Calculations on NH$_{3}$(ads) → NH$_{2}$(ads) + H(ads) on Mo(110) at an O precoverage of 8.0 nm⁻² (in-plane cell area 1.12 nm²) with harmonic transition-state theory on RPBE//rev-vdW-DF2 (remark: any barrier to entering the layer is left out) yield a log₁₀ of the reaction probability per gas-surface collision at 300 °C, without blocking by the layer of -7.6.
With harmonic transition-state theory on optB88-vdW//rev-vdW-DF2, we obtain for the reaction CH3CH2OH* → CH2CH2OH* + H* on Ru(0001) precovered with 1.9 (EtCp) per nm² (1.59 nm² cell) (remark: the same calculation in rev-vdW-DF2 missed its lab check on clean surfaces' barriers; any barrier to entering the layer is left out) a log₁₀ of the reaction probability per gas-surface collision at 300 °C, without blocking by the layer of -6.1.
With harmonic transition-state theory on rev-vdW-DF2, we obtain for the reaction CH3OH* → CH2OH* + H* on Rh(111) precovered with 6.0 CO per nm² (1.01 nm² cell) (remark: this method missed its lab check on clean surfaces' barriers; any barrier to entering the layer is left out) a log₁₀ of the reaction probability per gas-surface collision at 300 °C, without blocking by the layer of -0.5.